Q: What does r²SCAN give for AuScGe (space group P6₃mc)?
A: The B0 is 112 GPa.

Q: What does r²SCAN give for CoCa₁₅S₁₆ (space group I4/mmm)?
A: The B0 is 63 GPa.